O vacancy near the amorphous Al$_2$O$_3$/amorphous SiO$_2$ interface (distance to interface 1 = 1.2 Å, in a-Al$_2$O$_3$, Al coordination number 3) was studied in HSE06 (remark: one site in one model; a metastable level; a nearby site is lower; a lower state of another sort isn't counted; includes a wider rearrangement of the stack; a lower structure may be missing; this method missed its lab check), where its (+2/+1) charge transition level above the VBM of amorphous Al$_2$O$_3$ equals 3.81 eV, its separation between the amorphous Al$_2$O$_3$ conduction-band edge and the +2/+1 trap level, E$_C$ − E$_t$ equals 1.63 eV, its (+2/+1) charge transition level above the VBM of amorphous SiO$_2$ equals 4.33 eV and its separation between the amorphous SiO$_2$ conduction-band edge and the +2/+1 trap level, E$_C$ − E$_t$ equals 3.14 eV.